Simulation summary

A free-standing 2D crystal of Br2 Co1 Cr1 S2 in Pmm2, #25 (2L) was studied in rev-vdW-DF2 (remark: doubtful), where its DOS within ~0.2 eV of E_F equals 0.209 states/eV per atom and its DOS spin polarization near E_F equals 38.15 %.
A neutral Li interstitial in Ba2CaWO6 in I4/m (30-atom cell, from the pure elements) was studied in PBE (remark: doubtful: it includes the strain energy of another functional's geometry), where its E_form equals 1.6 eV.